r2SCAN+rVV10 gives the band of the O-H stretch of hydrogen-bonded OH bonded to Si (2 modes per cell) at the reacting site before the step Hf-O-H* + InMe3 → Hf-O-InMe2* + CH4 (earlier: HfCl4 binds at O-H and loses Cl as HCl, then H2O replaces the grafted group's Cl with OH, releasing HCl (three times)) on α-cristobalite SiO2(101) surface with 4.9 single silanol groups per nm² (1.6 nm² per periodic cell) (remark: such values missed their lab check in r2SCAN+rVV10) a lowest harmonic frequency in the band of 3331 cm^-1, an ω_harm (highest mode of the band) of 3359 cm^-1, a ν̃_harm (E ⊥ surface) of 3355 cm^-1 and a band position (harmonic, electric vector parallel to the surface) of 3336 cm^-1.